DFT results

Within optB86b-vdW, Lu2SnBr8 (P2) is found to have an atomic volume of 33.1 A^3/atom.